Calculated properties

1. MgSr2Te3 (space group P-3m1), P-3m1 ordering, 33% unlike pairs: hybrid DFT (HSE06) atomic volume 33.4 Å³/atom